First-principles data

TiNb2CN2 in P-3m1 by PET-OMAD-S (machine-learned potential) (remark: without LO-TO splitting) → highest phonon wavenumber at q = 0 (without LO–TO splitting) 647 cm⁻¹
PdPbS4 in C2/m, No. 12, lattice parameters set to PdSnS4 values by rVV10 → softest optical mode frequency at q = 0 (negative if unstable) 78.14 cm⁻¹
Ge2Bi2Te5 in R3m, No. 160 by r2SCAN-L → theoretical band gap E_g 0.36 eV
Pt2InGa in P4/mmm, No. 123 by vdW-DF-cx → N(E) within ~0.2 eV of E_F 0.397 states/eV per atom